First-principles data

With DFT-PBEsol, we obtain for orthorhombic Fe5Ni (Cmmm) an a-axis length of 2.812 Å, a b-axis lattice constant of 3.921 Å, a c lattice constant of 11.79 Å, a density of 8.633 g/cc, a nearest-neighbor distance averaged over all atoms of 2.410 Å and a shortest interatomic contact of 2.408 Å.

Calculations on bromine at the selenium position (site 2 of 2) in trigonal Pt4TeS3Se4 (P3m1) (1 in 12) with DFT-PBEsol yield an a-axis length of 7.430 Å, a c lattice constant of 5.036 Å, a doped-site bond distance d_avg, averaged over the 3 nearest neighbours of 2.663 Å and a volume change per atom of 1.102 %.

Calculations on rhombohedral K2CaC2O6 (R-3m) with DFT (r2SCAN) yield an a-axis length of 5.394 Å and a c lattice constant of 17.98 Å. In the lab, it shows a = 5.38, c = 18.12 Å (bütschliite).

Calculations on copper at the zinc position (site 6 of 6) in 18R-zinc sulfide (16.7% Cu) with DFT-PBEsol yield an a-axis length of 3.756 Å, a c lattice constant of 55.48 Å, a doped-site bond distance d_avg, averaged over the 4 nearest neighbours of 2.269 Å and a volume change per atom of -2.213 %.

Calculations on CaMgF4 (P4/mmm) with DFT-PBE yield an a-axis length of 3.707 Å and a c lattice constant of 5.318 Å.

Calculations on CsBC7 (Amm2) with DFT-PBEsol yield an a-axis length of 5.937 Å, a b-axis lattice constant of 5.054 Å and a c lattice constant of 8.757 Å.

With DFT-PBE, we obtain for niobium at the hafnium position (site 2 of 2) in monoclinic Hf3Zr2C5 (C2/m) (1 in 9) an a-axis length of 5.706 Å, a b-axis lattice constant of 3.297 Å, a c lattice constant of 13.59 Å, a doped-site bond distance d_avg, averaged over the 6 nearest neighbours of 2.287 Å and a volume change per atom of -0.846 %.

With PBE+D3(BJ), we obtain for AsSbSTe2 (R3m) an a-axis length of 4.015 Å, a c lattice constant of 28.45 Å, a density of 6.071 g/cc, a nearest-neighbor distance averaged over all atoms of 2.830 Å and an average interlayer distance d of 9.482 Å.

With DFT (r2SCAN), we obtain for monoclinic HfZr7N8 (C2/m) an a-axis length of 11.22 Å, a b-axis lattice constant of 6.467 Å and a c lattice constant of 5.608 Å.

Calculations on orthorhombic VGeO4 (Cmmm) with DFT-PBEsol yield an a-axis length of 6.323 Å, a b-axis lattice constant of 6.361 Å, a c lattice constant of 2.852 Å, a density of 5.430 g/cc, a nearest-neighbor distance averaged over all atoms of 1.895 Å and a shortest interatomic contact of 1.884 Å.

Calculations on chlorine at the selenium position (site 1 of 2) in 3R-molybdenum diselenide (under -0.75% of biaxial strain in the (0001) plane, 12.5% Cl) with PBE+D3(BJ) yield an a-axis length of 3.259 Å, a c lattice constant of 19.09 Å, a doped-site bond distance d_avg, averaged over the 3 nearest neighbours of 2.485 Å and a volume change per atom of 0.094 %.

Calculations on gold at the nickel position (site 2 of 5) in orthorhombic Fe3CoNi8 (Pmmm) (12.5% Au) with DFT-PBE yield an a-axis length of 3.577 Å, a b-axis lattice constant of 3.659 Å, a c lattice constant of 10.75 Å, a doped-site bond distance d_avg, averaged over the 12 nearest neighbours of 2.611 Å and a volume change per atom of 5.727 %.

Calculations on monoclinic SnBiSbTe4 (C2/m) with r2SCAN+rVV10 yield an a-axis length of 7.572 Å, a b-axis lattice constant of 4.372 Å, a c lattice constant of 28.32 Å, a density of 6.825 g/cc, a nearest-neighbor distance averaged over all atoms of 3.075 Å and a conventional unit-cell parameter β of 95.03 deg.

Calculations on Sb substituting for Si (site 1 of 3) in 6H-SiC (P63mc) (16.7% Sb) with DFT-PBE yield an a-axis length of 3.154 Å, a c lattice constant of 17.29 Å, a doped-site bond distance d_avg, averaged over the 4 nearest neighbours of 2.390 Å and a volume change per atom of 18.24 %.

With DFT-PBEsol, we obtain for bismuth at the hafnium position in trigonal Ti2HfCN2 (P-3m1) (1 in 4) an a-axis length of 3.130 Å, a c lattice constant of 7.547 Å, a doped-site bond distance d_avg, averaged over the 6 nearest neighbours of 2.334 Å and a volume change per atom of 3.905 %.

Calculations on monoclinic Ti3Cr2N5 (C2/m) with DFT (r2SCAN) yield an a-axis length of 9.753 Å, a b-axis lattice constant of 2.984 Å, a c lattice constant of 7.284 Å, a density of 5.708 g/cc, a nearest-neighbor distance averaged over all atoms of 2.076 Å and a conventional unit-cell parameter β of 119.3 deg.